Simulation summary

## one Ne atom on free-standing graphene with a six-atom hole (one ring), at the physisorption minimum
HSE06-D3(BJ) on r2SCAN+rVV10 geometries results
size of the largest atomic moment that opposes the main one (in its PAW sphere): 0.58 μB
size of the largest atomic moment (in its PAW sphere): 0.58 μB

## one Se atom on free-standing graphene with a six-atom hole (one ring), at its landing site
rev-vdW-DF2 on r2SCAN+rVV10 geometries results
size of the largest atomic moment that opposes the main one (in its PAW sphere): 0.51 μB
size of the largest atomic moment (in its PAW sphere): 0.51 μB

## one Kr atom on free-standing graphene with a six-atom hole (one ring), at the transition state for passing through
HSE06-D3(BJ) on r2SCAN+rVV10 geometries results
size of the largest atomic moment that opposes the main one (in its PAW sphere): 0.59 μB
size of the largest atomic moment (in its PAW sphere): 0.59 μB